With r2SCAN + SOC, we obtain for Zr2Co2Si (space group Cmmm) a Zr orbital magnetic moment (spin quantization axis along c) of -0.007 μB and an orbital magnetic moment of zirconium with spins along the b axis of -0.008 μB.
Calculations on HgVO3 (space group P-1) with r2SCAN + SOC yield an undoped electrical conductivity over relaxation time along the best-conducting direction at 900 K of 6e-05 ×10¹⁸ per Ω m s, an undoped σ/τ along the second-best conducting axis at 900 K of 1.9e-05 ×10¹⁸ per Ω m s and an undoped σ/τ along the least conducting axis at 900 K of 9.8e-06 ×10¹⁸ per Ω m s.
With DFT (r2SCAN), we obtain for CaPtIrO6 (space group P-31c) a V_zz(Ir) of 10.9 ×10²¹ V/m² and a (V_xx − V_yy)/V_zz at the Ir site of 0.00.
Calculations on BaZrN2 (space group P4/nmm) with HSE06 + SOC yield a 900 K thermoelectric power (TEP) without doping of -448 μV/K.